1. ZB GaAs, gallium-site manganese, charge -1, spin 5/2, about Td symmetry, nucleus: As with 4 Ga at 2.44 to 2.45 Å, 6.2 Å from the atom with the most spin, mean of 12 alike: DD-PBE0 on HSE06 geometries quadrupole coupling eQVzz/h of ⁷⁵As -9.62 MHz, net spin on the atom (in its Voronoi cell) 0.008 electrons